Simulation summary

Within r2SCAN, an interstitial Se atom in Mn5Si3-type Y₅Si₃ is found to have a binding energy of one added Se atom of 3.38 eV, a volume that one added Se atom takes up of 16.5 Å³ and a change of the cell's net moment with one Se atom added of 0.00 μB. An interstitial Se atom in hexagonal MoRu₃ (space group P6̄m2, No. 187) was studied in r2SCAN (remark: with the framework broken), where its binding energy of one added Se atom equals -3.92 eV. Within r2SCAN, an interstitial Se atom in cubic GGG (Gd₃Ga₅O₁₂) (space group Ia3̄d, No. 230) (remark: with the framework broken) is found to have a binding energy of one added Se atom of -5.19 eV. An interstitial Se atom in trigonal Co₂AlSi₂ (space group P3̄m1, No. 164) was studied in r2SCAN (remark: with one Al atom pushed out of its site, with the framework broken), where its binding energy of one added Se atom equals -3.40 eV.